We ran DFT-LDA on GaN (wurtzite), Be content 12.5% and Sn content 12.5% of cation sites (zero external stress, single Ga36Be6Sn6N48 SQS cell, concerted ferroelectric switching via layered hexagonal geometry) (remark: not checked against measurements) and found that its polarization switching barrier is 412.2 meV per formula unit, its energy of the switched state referenced to the as-built state, dopants staying on the same sites is 0.0 meV per formula unit and its half the switched polarization along c is 135.9 μC/cm2.

We ran r²SCAN+rVV10 on Y,Mo-codoped polar orthorhombic Hf0.5Zr0.5O2 (Pca2₁) with 12.5% Y and 6.25% Mo on the cation sites (no applied stress, one quasirandom Hf13Zr13Y4Mo2O64 supercell, lowest-energy route found for polarity inversion of 32 f.u., path unconstrained) (remark: not checked against measurements; the saddle is unconfirmed) and found that its polarization switching barrier is 18.8 meV per formula unit.

When wurtzite AlN with Mg on 8.33% of the cation sites and Si on 8.33% of the cation sites ((0001) film at +3% biaxial strain, one quasi-random Al40Mg4Si4N48 cell, lowest unconstrained path found for polarization reversal in 48 formula units) is calculated with HSE06 on r²SCAN+rVV10 geometries (remark: not checked against measurements), the polarization switching barrier is 70.4 meV per formula unit.

We ran DFT (r2SCAN) on AlN (wurtzite), Zn content 8.33% and Hf content 8.33% of cation sites (Al40Zn4Hf4N48 SQS (one configuration), (0001) film strained biaxially by +2%, homogeneous +P to -P or reverse switching through the layered hexagonal structure) (remark: not checked against measurements) and found that its polarization switching barrier is 236.0 meV per formula unit, its energy of the switched state referenced to the as-built state, dopants staying on the same sites is -0.1 meV per formula unit and its half the switched polarization along c is 115.4 μC/cm2.